Computed values

PET-OMat-S (machine-learned potential) gives In<sub>2</sub>Al<sub>3</sub>As<sub>4</sub>Sb(11-20) [R3m] (8.5 Å thick) a surface energy of 0.50 J/m².

PBEsol gives the (1 0 0) facet of chromium tin oxide (CrSnO<sub>4</sub>) [Cmmm] (13.0 Å thick) a surface energy of 1.14 J/m².

PBEsol gives the (100) surface of ZrO2 [Pca21] (13.3 Å film) (remark: doubtful: it includes the strain energy of another functional's geometry) a surface energy of 1.45 J/m². As measured, ZrO2 (amorphous) has a mean surface energy of 0.5 J/m² (surface in air, drop solution calorimetry).

SevenNet-l3i5 (machine-learned potential) predicts that RuCoGeSi(1 0 0) [P2<sub>1</sub>] (9.3 Å thick) has a surface energy of 1.37 J/m².

PET-OMat-S (machine-learned potential) predicts that the (0001) surface of LiMg2 [P63/mmc] (7.6 Å film) has a surface energy of 0.63 J/m².

PBE gives the (010) surface of Ni2GeSi [P21/m] (5.1 Å film) a surface energy of 1.54 J/m².

PET-OMat-S (machine-learned potential) predicts that the (11-20) surface of MoP [P-6m2] (8.0 Å film) has a surface energy of 2.30 J/m².

r²SCAN gives Al<sub>2</sub>CO(0 1 0) [Ima2] (7.8 Å thick) (remark: doubtful: it includes the strain energy of another functional's geometry) a surface energy of 1.46 J/m².

PET-OMat-S (machine-learned potential) predicts that BiSeCl(0 0 1) [Pnma] (15.0 Å thick) has a surface energy of 0.07 J/m².

PET-OMat-S (machine-learned potential) predicts that the (010) surface of Zr3RuW2Si3 [Amm2] (18.3 Å film) has a surface energy of 2.49 J/m².

revPBE gives HInO<sub>2</sub>(1 0 0) [Pmn2<sub>1</sub>] (8.2 Å thick) (remark: doubtful: it includes the strain energy of another functional's geometry) a surface energy of 1.09 J/m².

PBE gives ZrSiSe(1 0 0) [P4/nmm] (3.6 Å thick) (remark: doubtful: it includes the strain energy of another functional's geometry) a surface energy of 0.94 J/m².

r²SCAN predicts that α-Li<sub>3</sub>N(10-10) (12.5 Å thick) (remark: doubtful: it includes the strain energy of another functional's geometry) has a surface energy of 0.56 J/m².

r2SCAN+rVV10 gives SiC(10-10) [P6<sub>3</sub>/mmc] (7.4 Å thick) (remark: doubtful: it includes the strain energy of another functional's geometry) a surface energy of 3.58 J/m². In the lab, SiC (phase not stated) shows a mean surface energy of 2.8 J/m² (ceramic).

SevenNet-0 (machine-learned potential) predicts that ordered NbAs<sub>0.5</sub>P<sub>0.5</sub>(0 1 0) [Pc] (14.5 Å thick) has a surface energy of 1.37 J/m².

LDA gives the (0 0 1) facet of scandium gallium nitride (Sc<sub>2</sub>GaN<sub>3</sub>) [I4/mmm] (19.7 Å thick) (remark: doubtful: it includes the strain energy of another functional's geometry) a surface energy of 1.24 J/m².